DFT results

Task: estimate the harmonic transition-state theory on r2SCAN+rVV10//rev-vdW-DF2 result for the reaction O2* → 2 O* on Mo/Si-terminated tetragonal MoSi2(110) (remark: the same calculation in rev-vdW-DF2 missed its lab check on barriers; it probably has a faster way to split; the saddle is mainly another motion than the bond's breaking).
Answer: decadic logarithm of the forward rate coefficient in s⁻¹ at 200 °C 11.5, decadic logarithm of the forward rate coefficient in s⁻¹ at 300 °C 11.7, decadic logarithm of the forward rate coefficient in s⁻¹ at 400 °C 11.9, log10 of the reverse rate constant in s⁻¹ at 300 °C, per site at unit coverages -26.3 and log10 of the reactive sticking probability at 300 °C 0.0

Q: What does harmonic transition-state theory on rev-vdW-DF2 give for the surface reaction Al(acac)Cl(ads) → AlCl(ads) + acac(ads) on the Al/Ni termination of NiAl(110) (acac: acetylacetonate) (remark: this method missed its lab check on barriers)?
A: The decadic logarithm of the forward rate coefficient in s⁻¹ at 200 °C is -3.9, the decadic logarithm of the forward rate coefficient in s⁻¹ at 300 °C is -0.9, the decadic logarithm of the forward rate coefficient in s⁻¹ at 400 °C is 1.1 and the log10 of the reverse rate constant in s⁻¹ at 300 °C, per site at unit coverages is 7.6.

Q: What does harmonic transition-state theory on RPBE//rev-vdW-DF2 give for the reaction BHF2* → BHF* + F* on Mo(321)?
A: The decadic logarithm of the forward rate coefficient in s⁻¹ at 200 °C is 12.3, the decadic logarithm of the forward rate coefficient in s⁻¹ at 300 °C is 12.4, the decadic logarithm of the forward rate coefficient in s⁻¹ at 400 °C is 12.5, the log10 of the reverse rate constant in s⁻¹ at 300 °C, per site at unit coverages is 3.2 and the log10 of the reactive sticking probability at 300 °C is -0.2.

Q: What does harmonic transition-state theory on RPBE//rev-vdW-DF2 give for CH$_{2}$NH* dissociation to CH$_{2}$N* + H* at the (10-11) surface of ruthenium?
A: The decadic logarithm of the forward rate coefficient in s⁻¹ at 200 °C is 2.7, the decadic logarithm of the forward rate coefficient in s⁻¹ at 300 °C is 4.6, the decadic logarithm of the forward rate coefficient in s⁻¹ at 400 °C is 6.0, the log10 of the reverse rate constant in s⁻¹ at 300 °C, per site at unit coverages is 0.9 and the log10 of the reactive sticking probability at 300 °C is -0.7.

Q: What does harmonic transition-state theory on r2SCAN+rVV10//rev-vdW-DF2 give for the formation of MoON* and H* from MoO(NH)* on the Mo/N-terminated β-Mo$_{2}$N(001) slab (remark: the same calculation in rev-vdW-DF2 missed its lab check on barriers)?
A: The decadic logarithm of the forward rate coefficient in s⁻¹ at 200 °C is -3.3, the decadic logarithm of the forward rate coefficient in s⁻¹ at 300 °C is -0.4, the decadic logarithm of the forward rate coefficient in s⁻¹ at 400 °C is 1.7 and the log10 of the reverse rate constant in s⁻¹ at 300 °C, per site at unit coverages is 3.8.

Q: What does harmonic transition-state theory on optB88-vdW//rev-vdW-DF2 give for the surface step WCl$_{5}$* + Zn* → WCl$_{4}$* + ZnCl* on the (110) face of tungsten (remark: the same calculation in rev-vdW-DF2 missed its lab check on barriers; only an estimate, as no saddle converged)?
A: The log10(k$_{f}$/s⁻¹) at 200 °C, per site at unit coverages is 12.1, the log10(k$_{f}$/s⁻¹) at 300 °C, per site at unit coverages is 12.1, the log10(k$_{f}$/s⁻¹) at 400 °C, per site at unit coverages is 12.2 and the log10 of the reverse rate constant in s⁻¹ at 300 °C, per site at unit coverages is 8.6.

Q: What does harmonic transition-state theory on r2SCAN+rVV10//rev-vdW-DF2 give for the reaction Si2H6* → 2 SiH3* on Si/Ti-terminated C54-TiSi2(131) (axes a < b < c) (remark: the same calculation in rev-vdW-DF2 missed its lab check on barriers)?
A: The decadic logarithm of the forward rate coefficient in s⁻¹ at 200 °C is 5.0, the decadic logarithm of the forward rate coefficient in s⁻¹ at 300 °C is 6.3, the decadic logarithm of the forward rate coefficient in s⁻¹ at 400 °C is 7.2, the log10 of the reverse rate constant in s⁻¹ at 300 °C, per site at unit coverages is -5.9 and the log10 of the reactive sticking probability at 300 °C is 0.0.

Q: What does harmonic transition-state theory on optB88-vdW//rev-vdW-DF2 give for amidinate transfer from Al(Me-amd)I* to the Al/Rh-terminated RhAl(110) surface to give AlI* and Me-amd* (Me-amd: N,N'-dimethylacetamidinate) (remark: the same calculation in rev-vdW-DF2 missed its lab check on barriers; a pose with a barely broken bond is lower; DFT didn't follow the whole path)?
A: The decadic logarithm of the forward rate coefficient in s⁻¹ at 200 °C is 3.8, the decadic logarithm of the forward rate coefficient in s⁻¹ at 300 °C is 4.9 and the decadic logarithm of the forward rate coefficient in s⁻¹ at 400 °C is 5.7.

Task: estimate the harmonic transition-state theory on rev-vdW-DF2 result for the surface step Ir(CH$_{2}$CHCH$_{2}$)$_{3}$* + O* → Ir(CH$_{2}$CHCH$_{2}$)$_{2}$* + CH$_{2}$CH(CH$_{2}$)O* on the (211) face of iridium (remark: this method missed its lab check on barriers; the path may rise further; a much lower path may exist; only an estimate, as no saddle converged; further bonds break past the saddle).
Answer: log10(k$_{f}$/s⁻¹) at 200 °C, per site at unit coverages -44.7, log10(k$_{f}$/s⁻¹) at 300 °C, per site at unit coverages -34.2, log10(k$_{f}$/s⁻¹) at 400 °C, per site at unit coverages -26.8 and log10 of the reverse rate constant in s⁻¹ at 300 °C, per site at unit coverages -33.9

Q: What does harmonic transition-state theory on optB88-vdW//rev-vdW-DF2 give for the reaction Al(N(CH3)2)Cl* → AlCl* + N(CH3)2* on Al-terminated θ-CuAl2(001) (remark: the same calculation in rev-vdW-DF2 missed its lab check on barriers; the surface itself rearranges)?
A: The decadic logarithm of the forward rate coefficient in s⁻¹ at 200 °C is 2.9, the decadic logarithm of the forward rate coefficient in s⁻¹ at 300 °C is 4.8 and the decadic logarithm of the forward rate coefficient in s⁻¹ at 400 °C is 6.1.

Q: What does harmonic transition-state theory on RPBE//rev-vdW-DF2 give for the reaction TiNF3* → TiNF2* + F* on N/Ti-terminated TiN(100)?
A: The decadic logarithm of the forward rate coefficient in s⁻¹ at 200 °C is -0.9, the decadic logarithm of the forward rate coefficient in s⁻¹ at 300 °C is 1.5, the decadic logarithm of the forward rate coefficient in s⁻¹ at 400 °C is 3.3 and the log10 of the reverse rate constant in s⁻¹ at 300 °C, per site at unit coverages is 4.4.

Task: estimate the harmonic transition-state theory on rev-vdW-DF2 result for CH$_{2}$NH* dissociation to CH$_{2}$N* + H* at the (111) surface of platinum (remark: this method missed its lab check on barriers).
Answer: decadic logarithm of the forward rate coefficient in s⁻¹ at 200 °C 1.6, decadic logarithm of the forward rate coefficient in s⁻¹ at 300 °C 3.7, decadic logarithm of the forward rate coefficient in s⁻¹ at 400 °C 5.2, log10 of the reverse rate constant in s⁻¹ at 300 °C, per site at unit coverages 3.1 and log10 of the reactive sticking probability at 300 °C -1.4